We ran PET-OMat-S (machine-learned potential) on ZnMoO4 [I41/a] (at 8 GPa) and found that its lowest ω_opt(Γ) (< 0 if imaginary) is -89.27 cm-1. We ran PET-MAD-S 1.6+D3(BJ) (machine-learned potential) on MgCd2S2Se [Imm2] (at 2 GPa) and found that its lowest ω_opt(Γ) (< 0 if imaginary) is 43.74 cm-1. We ran rigid-ion Morse (force field) on Ba4Ge3O10 [I4/mmm] and found that its lowest ω_opt(Γ) (< 0 if imaginary) is 62.17 cm-1. We ran GGA-PBEsol on Hf2Pd3Ag [P4mm] (-0.5% uniaxial strain along [001]) and found that its lowest ω_opt(Γ) (< 0 if imaginary) is 79.24 cm-1. We ran Stillinger-Weber (force field) on HgZn3SeTe3 [R3m] and found that its lowest ω_opt(Γ) (< 0 if imaginary) is 35.64 cm-1. When Cu7Co [Fm-3m] is calculated with HISS (remark: not the ground state), the lowest ω_opt(Γ) (< 0 if imaginary) is 107.1 cm-1. We ran r2SCAN meta-GGA on Nb3Co2In3 [P-62m] and found that its lowest ω_opt(Γ) (< 0 if imaginary) is 93.58 cm-1. We ran rVV10 on NbWO4 [P2/m] and found that its lowest ω_opt(Γ) (< 0 if imaginary) is -280.0 cm-1.